Calculations on the O_N defect in CCr3N [Cmcm] (1/6 substitution) with GGA-PBEsol (remark: doubtful: the cell isn't fully relaxed) yield a substitution energy E_sub of -0.75 eV.

With HISS, we obtain for the La_Sr defect in SrY3Zn4 [P4/mmm] (1/4 substitution) a density of states within about 0.4 eV of the Fermi energy of 0.579 states/eV per atom.

With optPBE-vdW, we obtain for the (010) surface of Zr5NbC6 [C2/m] (14.7 Å film) a density of states within about 0.2 eV of the Fermi energy of 0.298 states/eV per atom.

Calculations on Zr2NbAg [P4/mmm] with GGA-PBEsol yield a second-order elastic constant C13 of 99.84 GPa, a second-order elastic constant C33 of 130.4 GPa, a second-order elastic constant C44 of 60.04 GPa, a Hill-averaged Poisson ratio of 0.371, a polycrystalline longitudinal sound velocity of 4.496 km/s and an aggregate shear-wave velocity VS of 2.037 km/s.

With GGA-PBEsol, we obtain for the V_Zr⁰ defect in Al3Cu2RhZr3 [P31m] (vs. pure elements, 27 atoms/cell) a defect formation energy of 3.85 eV.

Calculations on a neutral Y vacancy (20-fold site) in YCuAl2 [C2/m] (36-atom cell, from the pure elements) with r²SCAN+rVV10 yield a defect formation energy of 4.05 eV.

With r²SCAN, we obtain for ordered Al0.75Ga0.25Te0.25Se0.25S0.5 [Pm] an average volume per atom of 26.2 Å³ per atom.

With rev-vdW-DF2, we obtain for the (11-20) surface of YNi2Ga [R-3m] (12.3 Å film) a computed band gap Eg of 0.00 eV.

With PBEsol+DMFT, we obtain for Co5Ni3Ru2 [P3m1] a largest long-lived d-shell local moment in the paramagnetic state of 1.043 Bohr magnetons and a largest equal-time local magnetic moment of any d shell of 1.703 Bohr magnetons.

With HSE, we obtain for the (100) surface of ThCuPO [P4/nmm] (7.7 Å film) an ionisation energy of 3.42 eV.

Calculations on the N2Te3Y4 (010) surface [C2/m] (6.1 Å slab) with HSE yield an electron affinity χ of 3.00 eV.

Calculations on the Zn_Ni defect in GaNiZr4 [I422] (1/4 substitution) with LDA yield a density of states within about 0.4 eV of the Fermi energy of 1.123 states/eV per atom.

Calculations on CdSn4Se5 [I4/mmm] with GGA-PBEsol yield an average volume per atom of 25.6 Å³ per atom.

With GGA-PBEsol, we obtain for a (100)-oriented slab of AgRh2Sn2 (≈11-Å-thick layer with the outermost Rh substituted by Co, indices in the ordered crystal's lattice basis) a density of states within about 0.2 eV of the Fermi energy of 0.642 states/eV per atom, a spin polarization ratio near the Fermi energy of -23.61 % and a maximum local spin moment of 1.160 Bohr magnetons.

With GGA-PBEsol, we obtain for the Nb_Ti defect in BaS4Ti [C2/c] (1/8 substitution) a cell spin magnetic moment of 1 Bohr magnetons and a maximum local spin moment of 0.327 Bohr magnetons.

With PET-OMat-S (machine-learned potential), we obtain for the C4Hf2TiW (11-20) surface [R3m] (7.9 Å slab) a surface energy of 2.99 J m⁻².

With PET-OMAD-S (machine-learned potential), we obtain for the V_Ta⁰ defect in MoTaW6 [Cmmm] (vs. pure elements, 32 atoms/cell) a defect formation energy of 3.93 eV.

Calculations on Al2BaBi2O7 [R32] with B1WC yield a computed widest DOS gap near the Fermi level EF of 4.624 eV and a computed electronic gap between occupied and empty levels of 4.624 eV.

With GGA-PBEsol, we obtain for the MnTaTi (110) surface [I4mm] (10.7 Å slab) a workfunction of 4.53 eV.

With PBEsol+SOC, we obtain for Al4Co3Mn [P4/mmm] a density of states within about 0.2 eV of the Fermi energy of 0.488 states/eV per atom, a maximum local spin moment of 1.935 Bohr magnetons and a maximum magnitude of the site-projected orbital moment of 0.018 Bohr magnetons.

Calculations on CrRu2 [C2/m] with GGA-PBEsol yield a cell parameter a of 9.553 Å, a unit-cell parameter b of 2.654 Å, a c-axis length of 6.213 Å, a theoretical density of 11.06 g/cm^3, a mean NN distance of 2.558 Å and a lattice parameter β (conventional cell) of 104.3 °.

With HSE, we obtain for the AgZn4 (001) surface [I4/mmm] (9.6 Å slab) a workfunction of 4.09 eV.

With optB88-vdW, we obtain for TiNb2SiGe5 [C2] (remark: doubtful: it includes the strain energy of another functional's geometry) an E_form of -0.26 eV atom⁻¹.

Calculations on the Sr_i⁰ defect in Ag3Ga2Sr [P6/mmm] (vs. pure elements, 36 atoms/cell) with r²SCAN yield a defect formation energy of 2.13 eV.